Calculated properties

With LAK on r2SCAN geometries, we obtain for an O atom (bonded to 1 In and 3 Zn at 1.93 to 2.08 Å) in amorphous multicomponent oxide with In, Ga and Zn cations in a mole ratio of 5:1:6 (defect-free, melt-quenched sample 2) (remark: such values missed their lab check; a learned potential made the glass) a nuclear quadrupole coupling constant C_Q of ¹⁷O of 2.42 MHz.
Calculations on oxygen vacancy near the a-HfO2/a-Al2O3 interface (at a depth of 1.7 Å in amorphous HfO2 from interface 2, with 1 Al and 2 Hf nearest neighbors) with r2SCAN meta-GGA (remark: one site in one model; a metastable level in HSE06; the glass itself may hold the carrier; includes a wider rearrangement of the stack; the carrier is trapped on other atoms nearby; not converged with the cell's size; the same calculation in HSE06 missed its lab check) yield a defect level (+1/-1) above EV of a-HfO2 of 4.09 eV.